Calculations on a two-dimensional structure of C (uniaxially strained in-plane by +2%, normal to a shortest lattice vector, remaining dimensions unchanged) with non-SCC DFTB+LJ (tight binding) yield a lowest optical phonon frequency at Γ (imaginary shown as negative) of 841.3 cm-1.
With DFT-PBEsol, we obtain for SiGe₃O₈ (space group C2) a conduction-band effective mass of 0.50 m_0.
Calculations on Al₄Se₃S (space group P3m1) (+1.6% biaxial strain parallel to (0001)) with r2SCAN+D3(BJ) yield a length of lattice vector a of 3.752 Å, a cell length c of 16.16 Å, a mass density of 3.178 g/cm^3, a ⟨dNN⟩ of 2.425 Å, a shortest bond length from Al to its first coordination sphere of 2.363 Å and a distance from Al to its farthest first-shell neighbor of 2.571 Å.
With PET-OMat-S (machine-learned potential), we obtain for TaBGe2 (space group P3m1) a mean atomic volume of 17 Å³/atom.